Computed values

## Cu2O(100) with 5.6 bridging OH per nm² (a model of copper's native oxide), carrying the product of RuCp2 → C10H9Ru* + H* (by C-H scission, and then H2O leaves to the gas, taking the surface's OH with it), reaction Ru(C5H5)(C5H4)* + H2 → RuH(C5H4)* + CpH, supercell area 1.43 nm², p<sub>gas</sub> = 10 Pa
transition-state theory on rev-vdW-DF2//r2SCAN+rVV10 results
remark: not checked against measurements; the precursor's own reaction is doubtful
Arrhenius activation energy of the reaction from the adsorbed state (250 °C): 1.56 eV
log10 of the rate constant of the reaction from the adsorbed state in s⁻¹ (250 °C): -4.1
log10 of the reverse rate constant in s⁻¹ (250 °C): 11.7
Arrhenius activation energy of desorption of the gaseous product (250 °C): 1.04 eV
log10 of the rate constant of desorption of the gaseous product in s⁻¹ (250 °C): 7.9
log10 of the reaction probability per collision (250 °C): -20.5

## amorphous SiO<sub>2</sub> with 4.1 OH/nm², reaction O-H* + MoOCl4 → O-MoOCl3* + HCl at a full inhibitor layer of acetic acid (bound by AcOH + OH* → C2H3O2* + H2O; 3.4 per nm²), supercell area 1.45 nm², p<sub>gas</sub> = 10 Pa
transition-state theory on r2SCAN+rVV10 results
remark: not checked against measurements; an unconfirmed saddle; one patch of a glass that a learned potential made; the separated products may be too high; the slab has a lower form; with estimated vibrations
log10 of the net rate per site in s⁻¹, ignoring competing reactions (250 °C): -15.2
log10 of the net rate per site in s⁻¹, ignoring competing reactions (400 °C): -12.1
log10 of the net rate per site in s⁻¹, ignoring competing reactions (550 °C): -10.0

## ZrO2 (Pca21), interstitial Au, with the pure elements as reservoirs
DFT-HSE06 results
remark: a lower state may be missing; the guest may have taken a host atom's site; not checked against measurements
formation energy with Fermi level at valence band top (charge -1): 10.88 eV

## the gas-phase dissociative electron attachment e⁻ + IrBr → Ir⁻ + Br
PBE0-D3(BJ)//ωB97X-D3(BJ) results
remark: not checked against measurements
thermochemical threshold energy at 0 K: 1.62 eV